Computed values

HISS gives an Al vacancy with added 2 H near the interface of amorphous Al2O3 on amorphous InGaZnO4 (1.8 Å into the amorphous Al2O3 from interface 1) (remark: one site in one model; shallow levels aren't counted) a most stable defect charge state with the Fermi energy at the amorphous InGaZnO₄ valence-band edge of 1 e and a charge state of lowest formation energy at the conduction band minimum of amorphous InGaZnO₄ of -1 e.

DFT-HSE06 gives defect complex of N_O and F near the interface of amorphous SiO₂ on amorphous InGaZnO₄ (z = 1.3 Å into amorphous InGaZnO₄, with z = 0 at interface 1) (remark: one site in one model; shallow levels aren't counted; includes a wider rearrangement of the stack; its depth differs with its charge) a most stable defect charge state with the Fermi energy at the amorphous InGaZnO₄ valence-band edge of 6 e and a charge state of lowest formation energy at the conduction band minimum of amorphous InGaZnO₄ of -2 e.